First-principles data

Task: estimate the one-shot HSE06 on r²SCAN+rVV10 orbitals and geometries result for a freestanding (10-10)-oriented film of wurtzite AlN (P63mc, 6 cation layers thick) (dopants in the surface cation layer: 1 Lu for Al in a bare 3×2 cell of 92 Å²) (remark: not checked against measurements).
Answer: solution energy (taking up rock-salt LuN and giving off wurtzite AlN) 0.052 eV per Lu